DFT results

## LiCaGaN2 (space group P21/c)
r²SCANh, of the electrons alone, at long wavelengths results
birefringence magnitude: 0.069
index of refraction (n): 2.271

## ZnGeO₃ ilmenite
r²SCAN, of the electrons alone, at long wavelengths results
birefringence magnitude: 0.043
index of refraction (n): 2.002

## Ba2 Ge3 O8 (space group #14)
r²SCAN0, of the electrons alone, at long wavelengths results
birefringence magnitude: 0.035
index of refraction (n): 1.658

## ZnIn2Te4 (space group I-4)
r²SCAN, of the electrons alone, at long wavelengths results
birefringence magnitude: 0.016
index of refraction (n): 2.921

## As2 Ni1 O4 (space group #135)
HSE06, on the structure from r²SCAN+U, of the electrons alone, at long wavelengths results
birefringence magnitude: 0.133
index of refraction (n): 1.977

## Ba3 Mg1 O9 Ta2 (space group #164)
r²SCANh, of the electrons alone, at long wavelengths results
birefringence magnitude: 0.022
index of refraction (n): 2.023

## chalcopyrite MgGeAs₂
r²SCANh, of the electrons alone, at long wavelengths results
birefringence magnitude: 0.126
index of refraction (n): 3.049

## hafnon (HfSiO₄)
HSE06, of the electrons alone, at long wavelengths results
birefringence magnitude: 0.056
index of refraction (n): 1.880

## BaHo2NiO5 (space group Immm)
HSE06, on the structure from r²SCAN+U, of the electrons alone, at long wavelengths results
birefringence magnitude: 0.034
index of refraction (n): 2.030

## Ca3 Nb2 O8 (space group #88)
r²SCAN, of the electrons alone, at long wavelengths results
birefringence magnitude: 0.013
index of refraction (n): 2.022

## BaZnCl4 (space group Pnna)
r²SCANh, of the electrons alone, at long wavelengths results
birefringence magnitude: 0.045
index of refraction (n): 1.667

## Ba1 O6 Te2 (space group #63)
r²SCANh, of the electrons alone, at long wavelengths results
birefringence magnitude: 0.244
index of refraction (n): 1.986

## CdAlAsSe (space group R3m)
r²SCAN, of the electrons alone, at long wavelengths results
birefringence magnitude: 0.072
index of refraction (n): 2.730

## Ba2 O6 Te1 Zn1 (space group #12)
r²SCANh, of the electrons alone, at long wavelengths results
birefringence magnitude: 0.014
index of refraction (n): 1.942

## Cr3 O8 Rb1 (space group #12)
HSE06, on the structure from r²SCAN+U, of the electrons alone, at long wavelengths results
birefringence magnitude: 0.237
index of refraction (n): 1.883

## KAsO3 (space group P-1)
r²SCAN, of the electrons alone, at long wavelengths results
birefringence magnitude: 0.046
index of refraction (n): 1.553

## Cr3 O12 Y2 (space group #70)
r²SCAN+U, of the electrons alone, at long wavelengths results
birefringence magnitude: 0.110
index of refraction (n): 1.934

## Ba2InNbO6 (space group Fm-3m)
r²SCANh, of the electrons alone, at long wavelengths results
birefringence magnitude: 0.000
index of refraction (n): 2.082

## In2 O9 Sc4 (space group #165)
PBE0, of the electrons alone, at long wavelengths results
birefringence magnitude: 0.054
index of refraction (n): 2.004

## Li4Sr3Ge2N6 (space group C2/m)
r²SCANh, of the electrons alone, at long wavelengths results
birefringence magnitude: 0.102
index of refraction (n): 2.185

## O5 S1 Sn1 (space group #62)
HSE06, of the electrons alone, at long wavelengths results
birefringence magnitude: 0.064
index of refraction (n): 1.666

## hexagonal perovskite Ba₅Nb₄O₁₅
r²SCANh, of the electrons alone, at long wavelengths results
birefringence magnitude: 0.126
index of refraction (n): 2.104

## Mg1 O5 Te2 (space group #60)
r²SCANh, of the electrons alone, at long wavelengths results
birefringence magnitude: 0.116
index of refraction (n): 1.988

## O7 Te3 Tl2 (space group #2)
r²SCANh, of the electrons alone, at long wavelengths results
birefringence magnitude: 0.257
index of refraction (n): 2.110